Calculated properties

Task: estimate the r2SCAN+rVV10 result for NbSnS4 (space group P-6m2).
Answer: mean density of states in a window of roughly ±0.2 eV centred on EF 0.603 states/eV per atom

Task: estimate the DFT-LDA result for CuPdNiGa (space group F-43m, no. 216) (at 10 gigapascals).
Answer: mean density of states in a window of roughly ±0.2 eV centred on EF 0.484 states/eV per atom and average vF 5.956 10⁵ m/s

Q: What does GGA-PBEsol give for face-centered cubic Rh?
A: The mean density of states in a window of roughly ±0.2 eV centred on EF is 1.263 states/eV per atom, the average vF is 6.238 10⁵ m/s and the melting point is 2221 K.
Measurements on Rh (Fm-3m) find a melting point of 2236 K (IPTS-68 scale).

Task: estimate the GGA-PBEsol result for Mg4OsN4 (space group P-43m, no. 215) (remark: doubtful).
Answer: mean density of states in a window of roughly ±0.2 eV centred on EF 0.584 states/eV per atom

Task: estimate the DFT-LDA result for Mn5FeSn2 (space group Amm2) (+1.2% biaxial strain in the (010) plane).
Answer: mean density of states in a window of roughly ±0.2 eV centred on EF 1.173 states/eV per atom, spin polarisation in the vicinity of the Fermi level 0.60 % and maximum local spin moment 2.310 μB

Q: What does GGA-PBEsol give for MgAg2In (space group Fm-3m, no. 225) (-1.5% uniaxial strain parallel to [111]) (remark: doubtful: the k-mesh, or the interpolation on it, may be too coarse)?
A: The mean density of states in a window of roughly ±0.2 eV centred on EF is 0.202 states/eV per atom and the average vF is 14.16 10⁵ m/s.

Q: What does GGA-PBEsol give for Pd4GeSi (space group P-6m2)?
A: The mean density of states in a window of roughly ±0.2 eV centred on EF is 0.513 states/eV per atom.

Q: What does rev-vdW-DF2 give for BN (space group P-6m2, no. 187) (WC-type starting geometry)?
A: The mean density of states in a window of roughly ±0.2 eV centred on EF is 0.219 states/eV per atom, the average vF is 8.609 10⁵ m/s and the energy relative to the P-6m2 phase is 2536 meV per atom.